DFT results

Migration of the Cu interstitial in 4H-carborundum (charge state +1) was studied in HSE06 (remark: this method missed its lab check), where its energy barrier for migration in three dimensions equals 1.64 eV.
Within r²SCAN on a learned potential's paths, O migration by the vacancy mechanism in Ba2Al6O11 [Pnnm] (charge: -2, path: the easiest) is found to have a migration energy ΔEm of 1.41 eV.
Migration of the F interstitial in bixbyite scandium sesquioxide (charge state -1) was studied in r²SCAN (remark: this method missed its lab check), where its energy barrier for migration in three dimensions equals 2.09 eV.
Within r²SCAN, migration of the Ga interstitial in ordered ferroelectric Hf0.5Zr0.5O2 (charge state +3) is found to have an Em along [1 0 0] of 1.96 eV, an upper limit of the migration energy within the (0 1 0) plane of 2.58 eV and an upper-bound estimate of the three-dimensional migration energy barrier of 3.43 eV.
Migration of the Na interstitial in elemental silicon (charge state +1) was studied in r²SCAN, where its energy barrier for migration in three dimensions equals 1.20 eV.
Migration of the W interstitial in bixbyite diindium trioxide (charge state +4) was studied in HSE06 (remark: In r2SCAN a form with the displaced host atom further from the guest, or the host further rearranged, lies up to 1.2 eV below the lowest compact form; If the spin changes on the way, to 2 unpaired electrons, the barrier in r2SCAN could be as low as 1.58 eV; If the spin changes on the way, to 2 unpaired electrons, the barrier in HSE06 could be as low as 1.50 eV; this method missed its lab check), where its energy barrier for migration in three dimensions equals 1.92 eV.
Migration of the Ge interstitial in tetragonal strontium titanium trioxide (charge state +4) was studied in RPA+ on HSE06's orbitals (remark: r2SCAN's value in the smaller cell, where this and the later corrections are taken, differs from the larger cell's by 0.22 eV; this method missed its lab check), where its energy barrier for migration in three dimensions equals 0.83 eV.
Within HSE06, migration of the Sn interstitial in cuprite red copper oxide (charge state +2) is found to have a 3D migration energy barrier Em of 0.46 eV.